Computed values

Task: estimate the PBEsol result for tetragonal Cu2SrSiS4 (I-42m).
Answer: bulk modulus 66 GPa

Q: What does PBEsol give for trigonal InHgTlBr6 (P312)?
A: The bulk modulus is 18 GPa.